Computed values

## orthorhombic Nb2VSn (Ama2)
PET-MAD-S 1.6 (machine-learned potential) results
compression modulus: 141 GPa

## rock-salt CdO
LDA results
compression modulus: 184 GPa
measured: bulk modulus = 140 GPa

## NaAg3Ta2Sb2O12 (R3)
SevenNet-0 (machine-learned potential) results
compression modulus: 169 GPa

## rhombohedral In2ScGaO6 (R3)
PBEsol results
compression modulus: 179 GPa

## rock-salt YS (Fm-3m)
AM05 results
compression modulus: 102 GPa
measured: bulk modulus = 96.95 GPa

## trigonal SnSi7C4Ge4 (P3m1)
PET-OMat-S (machine-learned potential) results
compression modulus: 98 GPa

## tetragonal Ga4Ta3NbO16 (I-42m)
PBEsol results
compression modulus: 183 GPa

## orthorhombic Al2InGaTe3Se (Immm)
SevenNet-l3i5 (machine-learned potential) results
compression modulus: 41 GPa

## HfZrTiS6 (R3)
PET-MAD-S 1.6+D3(BJ) (machine-learned potential) results
compression modulus: 41 GPa

## CoCu5 (P2/m)
MACE-MPA-0 (machine-learned potential) results
compression modulus: 139 GPa

## monoclinic InGaSc3AlN6 (Cm)
PET-OMat-S (machine-learned potential) results
compression modulus: 142 GPa

## ferroelectric LiTaO3
PBE results
compression modulus: 120 GPa
measured: bulk modulus = 124.6 GPa (single crystal, 298 K, constant E, Reuss value from measured single-crystal elastic constants)

## B2 ScAl (Pm-3m)
PET-OMat-S (machine-learned potential) results
compression modulus: 77 GPa

## monoclinic In4AlGaN6 (Cm)
GFN1-xTB (tight binding) results
compression modulus: 84 GPa

## rhombohedral SnGeC2 (R3m)
PBE results
compression modulus: 140 GPa

## rhombohedral TlBiSeTe (R3m)
PET-MAD-S 1.6 (machine-learned potential) results
compression modulus: 30 GPa